First-principles data

Calculations on rhodium (111) surface, bare before adsorption, with 12.1 × 10¹⁴ O atoms/cm² adsorbed (0.75 nm² supercell) with r2SCAN+rVV10 (remark: a rebuilt layer, which a real surface needn't reach; from a provisional projection; r2SCAN+rVV10's magnetism here may be an artefact) yield a pre-modification mean ICOHP of the Rh-Rh back bonds that survive, at surface Rh that becomes bonded to 2 added O of -1.27 eV and an avg. ICOHP (Rh–Rh back bonds, intact), after modification, surface Rh bound to 2 added O of -1.06 eV.